[DFT-PBE] In2AuAg5 (C222, no. 21), -0.8% axial strain in the [010] direction (remark: doubtful: the k-mesh, or the interpolation on it, may be too coarse): density of states within about 0.2 eV of the Fermi level = 0.302 states/eV per atom
[DFT-PBE] NiCo2RuSi8 (R3m, no. 160): lattice constant a = 3.810 Å, lattice constant c = 38.62 Å, density = 5.153 g/cm³, mean distance to the nearest neighbour = 2.317 Å, shortest distance from Ni to its first shell of neighbours = 2.340 Å, longest distance from Ni to its first shell of neighbours = 2.378 Å